Simulation summary

Q: What does DFT-PBE give for rock salt ZnO?
A: The ω<sub>max</sub>(Γ) of the simulation cell is 433.7 cm⁻¹.